First-principles data

When Pd2Co5Fe [P3m1] is calculated with EAM (force field), the volume is 12.3 A^3/atom.

We ran PBEsol on In2Au3Pd6Sb [Immm] and found that its volume is 16.5 A^3/atom.